{"compound": "hexagonal ZnO(10-10) on top of trigonal CaSb2O6(10-11)", "method": "r2SCAN+rVV10", "work of separation [J/m²]": 1.14, "shortest distance across [Å]": 1.96, "interface dipole [eV]": -0.523}
{"compound": "In0.25Ga0.75As0.3125Sb0.6875/InxAl1−xAs (x = 0.1875) heterojunction (substrate: InP(001))", "method": "HSE06+SOC", "electron barrier from the first layer into the second [eV]": 0.301, "hole barrier from the first layer into the second [eV]": 1.07, "calculated second layer's gap [eV]": 1.75}